Calculated properties

Q: What does r²SCAN+D3(BJ) give for V_S^{0} (site 6 of 7) in Mo3ZrS7Te (space group P3m1, No. 156) (36 atoms per supercell)?
A: The mean radial displacement of the defect's first coordination shell (positive outward) is 0.048 Å and the greatest distance moved by any host atom is 0.155 Å.

Q: What does PBEsol+SOC give for a thin (001)-oriented layer of CmAs (ca. 12 Å thick)?
A: The work function φ is 3.8 eV.

Task: estimate the r²SCAN result for Zn_Ag in Ni2AgAsO6 (space group R3, No. 146) (site fraction 1/4).
Answer: total magnetic moment per cell 9 Bohr magnetons and maximum site-projected spin moment 1.605 Bohr magnetons

Task: estimate the GGA-PBEsol result for Ga_In (6-fold site) in In4MnCaSe8 (space group R3m, No. 160) (site fraction 1/8).
Answer: cell parameter a 8.129 Å, c-axis lattice parameter 19.43 Å, avg. dopant–NN distance (6 neighbors) 2.655 Å and ΔV_atom/V_atom -1.361 %

Q: What does HSE give for Te_Zn in B4 zinc oxide (5.56% Te-doped) (remark: doubtful)?
A: The calculated widest band gap in the vicinity of the Fermi level is 1.262 eV.
Measurements on undoped ZnO (wurtzite, P63mc) find a band gap of 3.2 eV.

Task: estimate the PBEsol+D3(BJ) result for Mg_Zn^{0} (site 1 of 2) in ordered Mg0.5Zn0.5O (space group P-421m, No. 113) (32-site supercell, all Δμ = 0 relative to the elemental phases) (remark: doubtful: it includes the strain energy of another functional's geometry).
Answer: formation enthalpy -2.4 eV

Q: What does PBEsol+D3(BJ) give for the (010) surface of K2HgTe2 (space group C2/m) (14.1 Å film)?
A: The calculated band-gap energy is 1.6 eV.

Task: estimate the GGA-PBEsol result for a neutral N vacancy (next to 1 Al, 2 Sc and 3 Y) in Y3Sc4AlN8 (space group P2) (32-atom cell).
Answer: calculated widest band gap in the vicinity of the Fermi level 0.267 eV and calculated energy gap between occupied and unoccupied states 0.000 eV

Task: estimate the PBEsol+D3(BJ) result for Ga_Al^{0} in AlGa2 (space group P4/mmm, No. 123) (54-atom simulation cell, Ga-rich chemical potentials).
Answer: formation enthalpy 0.2 eV

Task: estimate the r²SCAN result for S substituting for Se in Zn3Se2Te (space group I-4m2) (1 in 10).
Answer: cell parameter a 4.109 Å, c-axis lattice parameter 17.32 Å, avg. dopant–NN distance (4 neighbors) 2.377 Å and ΔV_atom/V_atom -0.954 %

Q: What does GGA-PBEsol give for K2LiInAs2 (space group Cmce)?
A: The heat of formation is -0.6 eV per atom.

Q: What does r²SCAN give for the (100) Zn2Mg2Sr surface (space group I4/mmm, No. 139) (6.6-Å-thick slab)?
A: The specific surface energy is 0.8 J/m2.